{"compound": "Zn-doped polar orthorhombic Hf0.5Zr0.5O2 (Pca2₁) with Zn on 3.12% of cation sites and charge-compensating vacancies on 1.56% of O sites", "system": "(111) film at +2% biaxial strain, one quasi-random Zr16Hf15ZnO63 cell, uniform polarization reversal through the tetragonal structure", "method": "r2SCAN+rVV10", "remark": "this method missed its lab check; the tetragonal structure is distorted; real films switch at far lower fields", "ideal coercive field from the steepest point of the switching energy profile, forward [MV/cm]": 9.6, "intrinsic E_c from the steepest slope of the path (backward) [MV/cm]": 6.8}
{"compound": "wurtzite AlN with 16.7% Be and 16.7% Zr on the cation sublattice", "system": "stress-free, one quasi-random Al32Be8Zr8N48 cell, uniform polarization reversal through the layered hexagonal structure", "method": "PBEsol", "remark": "the same calculation in r2SCAN+rVV10 missed its lab check; real films switch at far lower fields", "ideal coercive field from the steepest point of the switching energy profile, forward [MV/cm]": 16.0, "intrinsic E_c from the steepest slope of the path (backward) [MV/cm]": 15.4}
{"compound": "polar o-phase of Hf0.5Zr0.5O2 (Pca2₁)", "system": "(101) film at -2% biaxial strain, one quasi-random Hf16Zr16O64 cell, uniform polarization reversal with the polar and spacer layers swapping roles", "method": "r2SCAN+rVV10", "remark": "this method missed its lab check; real films switch at far lower fields", "ideal coercive field from the steepest point of the switching energy profile, forward [MV/cm]": 10.9, "intrinsic E_c from the steepest slope of the path (backward) [MV/cm]": 12.3}
{"compound": "wurtzite GaN with 4.17% Be and 4.17% Sn on the cation sublattice", "system": "stress-free, one quasi-random Ga44Be2Sn2N48 cell, uniform polarization reversal through the layered hexagonal structure", "method": "LDA", "remark": "the same calculation in r2SCAN+rVV10 missed its lab check; real films switch at far lower fields", "ideal coercive field from the steepest point of the switching energy profile, forward [MV/cm]": 37.2, "intrinsic E_c from the steepest slope of the path (backward) [MV/cm]": 37.2}
{"compound": "P-doped wurtzite AlN (2.08% anion substitution)", "system": "stress-free, Al48PN47 cell, uniform polarization reversal through the layered hexagonal structure", "method": "r2SCAN+rVV10", "remark": "this method missed its lab check; real films switch at far lower fields", "ideal coercive field from the steepest point of the switching energy profile, forward [MV/cm]": 32.2, "intrinsic E_c from the steepest slope of the path (backward) [MV/cm]": 32.3}
{"compound": "non-centrosymmetric orthorhombic Pca21 HfO2 with S on 1.56% of the anion positions", "system": "stress-free, Hf32O63S cell, uniform polarization reversal with the polar and spacer layers swapping roles", "method": "r2SCAN", "remark": "the same calculation in r2SCAN+rVV10 missed its lab check; real films switch at far lower fields", "ideal coercive field from the steepest point of the switching energy profile, forward [MV/cm]": 14.9, "intrinsic E_c from the steepest slope of the path (backward) [MV/cm]": 17.1}
{"compound": "Y-doped polar orthorhombic HfO2 (Pca2₁) with Y on 6.25% of cation sites and charge-compensating vacancies on 1.56% of O sites", "system": "(001) film at -2% biaxial strain, one quasi-random Hf30Y2O63 cell, uniform polarization reversal through the tetragonal structure", "method": "LDA", "remark": "the same calculation in r2SCAN+rVV10 missed its lab check; real films switch at far lower fields", "ideal coercive field from the steepest point of the switching energy profile, forward [MV/cm]": 13.5, "intrinsic E_c from the steepest slope of the path (backward) [MV/cm]": 10.2}
{"compound": "Ba-doped polar orthorhombic HfO2 (Pca2₁) with Ba on 6.25% of cation sites and charge-compensating vacancies on 3.12% of O sites", "system": "(001) film at 0% biaxial strain, one quasi-random Hf30Ba2O62 cell, uniform polarization reversal with oxygen crossing the cation planes, through Pbcm", "method": "PBEsol", "remark": "the same calculation in r2SCAN+rVV10 missed its lab check; real films switch at far lower fields", "ideal coercive field from the steepest point of the switching energy profile, forward [MV/cm]": 18.1, "intrinsic E_c from the steepest slope of the path (backward) [MV/cm]": 18.0}
{"compound": "wurtzite GaN with Zn on 8.33% of the cation sites and Si on 8.33% of the cation sites", "system": "(0001) film at -2% biaxial strain, one quasi-random Ga40Zn4Si4N48 cell, uniform polarization reversal through the layered hexagonal structure", "method": "LDA", "remark": "the same calculation in r2SCAN+rVV10 missed its lab check; real films switch at far lower fields", "ideal coercive field from the steepest point of the switching energy profile, forward [MV/cm]": 53.7, "intrinsic E_c from the steepest slope of the path (backward) [MV/cm]": 55.6}
{"compound": "polar Pca2₁ phase of Hf0.5Zr0.5O2 with 3.12 cat.% La and 3.12 cat.% P", "system": "stress-free, one quasi-random Hf15Zr15LaPO64 cell, uniform polarization reversal with the polar and spacer layers swapping roles", "method": "r2SCAN+rVV10", "remark": "this method missed its lab check; real films switch at far lower fields", "ideal coercive field from the steepest point of the switching energy profile, forward [MV/cm]": 12.3, "intrinsic E_c from the steepest slope of the path (backward) [MV/cm]": 7.0}
{"compound": "Ho-doped polar orthorhombic Hf0.5Zr0.5O2 (Pca2₁) with Ho on 6.25% of cation sites and charge-compensating vacancies on 1.56% of O sites", "system": "stress-free, one quasi-random Hf15Zr15Ho2O63 cell, uniform polarization reversal with oxygen crossing the cation planes, through Pbcm", "method": "PBEsol", "remark": "the same calculation in r2SCAN+rVV10 missed its lab check; real films switch at far lower fields", "ideal coercive field from the steepest point of the switching energy profile, forward [MV/cm]": 17.7, "intrinsic E_c from the steepest slope of the path (backward) [MV/cm]": 16.4}
{"compound": "non-centrosymmetric orthorhombic Pca21 ZrO2 with S on 6.25% of the anion positions", "system": "stress-free, Zr32O60S4 cell, uniform polarization reversal with oxygen crossing the cation planes, through Pbcm", "method": "r2SCAN+rVV10", "remark": "this method missed its lab check; real films switch at far lower fields", "ideal coercive field from the steepest point of the switching energy profile, forward [MV/cm]": 9.0, "intrinsic E_c from the steepest slope of the path (backward) [MV/cm]": 8.9}
{"compound": "polar orthorhombic (Pca21) Hf0.5Zr0.5O2 with Er on 6.25% of the cation sites and compensating vacancies on 1.56% of the O sites", "system": "(001) film at 0% biaxial strain, one quasi-random Hf15Zr15Er2O63 cell, uniform polarization reversal with oxygen crossing the cation planes, through Pbcm", "method": "PBEsol", "remark": "the same calculation in r2SCAN+rVV10 missed its lab check; real films switch at far lower fields", "ideal coercive field from the steepest point of the switching energy profile, forward [MV/cm]": 17.9, "intrinsic E_c from the steepest slope of the path (backward) [MV/cm]": 16.9}
{"compound": "Ca-substituted wurtzite ZnO (16.7% cation-site substitution)", "system": "stress-free, one quasi-random Zn40Ca8O48 cell, uniform polarization reversal through the layered hexagonal structure", "method": "LDA", "remark": "the same calculation in r2SCAN+rVV10 missed its lab check; real films switch at far lower fields", "ideal coercive field from the steepest point of the switching energy profile, forward [MV/cm]": 14.3, "intrinsic E_c from the steepest slope of the path (backward) [MV/cm]": 14.5}
{"compound": "wurtzite GaN with 25% Sr and 25% Hf on the cation sublattice", "system": "stress-free, one quasi-random Ga24Sr12Hf12N48 cell, uniform polarization reversal through the layered hexagonal structure", "method": "r2SCAN+rVV10", "remark": "this method missed its lab check; real films switch at far lower fields", "ideal coercive field from the steepest point of the switching energy profile, forward [MV/cm]": 28.9, "intrinsic E_c from the steepest slope of the path (backward) [MV/cm]": 21.8}
{"compound": "polar orthorhombic (Pca21) Hf0.5Zr0.5O2 with Al on 3.12% of the cation sites and P on 3.12% of the cation sites", "system": "stress-free, one quasi-random Hf15Zr15AlPO64 cell, uniform polarization reversal through the tetragonal structure", "method": "PBEsol", "remark": "the same calculation in r2SCAN+rVV10 missed its lab check; the tetragonal structure is distorted; real films switch at far lower fields", "ideal coercive field from the steepest point of the switching energy profile, forward [MV/cm]": 35.4, "intrinsic E_c from the steepest slope of the path (backward) [MV/cm]": 13.7}